Calculated properties

1. amorphous Ga-Zn oxide (Ga:Zn = 1:5), Zn atom (bonded to 4 O at 1.96 to 1.99 Å), defect-free, quenched sample 3: LAK on r2SCAN geometries (remark: such values missed their lab check; a learned potential made the glass) ⁶⁷Zn quadrupolar coupling constant C_Q 31.4 MHz